We ran r2SCAN + SOC on holes in AlF3 (Cmcm) (remark: The holes are so heavy that they may hop rather than move in bands, which the calculation assumes) and found that its peak τ-scaled power factor σS²/τ at 300 K is 14 ×10¹⁰ W/(m K² s), its peak τ-scaled power factor σS²/τ at 600 K is 24 ×10¹⁰ W/(m K² s) and its peak τ-scaled power factor σS²/τ at 900 K is 27 ×10¹⁰ W/(m K² s).